| formula | space group | functional | CIELAB lightness | a* coordinate in CIELAB color space | CIELAB yellow-blue coordinate b* | C* |
|---|---|---|---|---|---|---|
| La2MgRh4Ga3 | P-4m2 | r2SCAN | 79 | -1 | -2 | 3 |
| CaSc5Pt6 | Cmmm | r2SCAN | 79 | -5 | 25 | 26 |
| YAg4Ga2 | Cmmm | r2SCAN | 85 | -2 | 14 | 14 |
| Ta8Au | I4/mmm | r2SCAN | 80 | 0.00 | 7 | 7 |
| RhPtGe4 | C2/c | r2SCAN | 78 | -1 | 1 | 1 |
| BaAg2Al | R-3m | r2SCAN | 85 | -5 | 23 | 23 |
| ScIrZn2 | I4/mmm | r2SCAN | 74 | 1 | -11 | 11 |
| ZnGaAl3 | P21/m | r2SCAN | 97 | 0.00 | 0.00 | 0.00 |
| Ca4Zn3 | R-3m | r2SCAN | 82 | 3 | 12 | 12 |
| YPd4Au | F-43m | r2SCAN | 80 | 3 | -3 | 4 |
| Ir2Zn3Ga | C2/c | r2SCAN | 72 | 4 | 5 | 6 |
| LaPt3Ga4 | P4/mmm | r2SCAN | 78 | 10 | 14 | 17 |
| Mn2NbAl | P4/mmm | r2SCAN | 75 | 1 | -2 | 3 |
| Ba2NiSn3 | Fmmm | r2SCAN | 70 | -1 | 1 | 2 |
| Zr3Ti | P6_3/mmc | r2SCAN | 84 | -2 | 3 | 3 |
| AuZn | P2_13 | r2SCAN | 88 | 0.00 | 0.00 | 0.00 |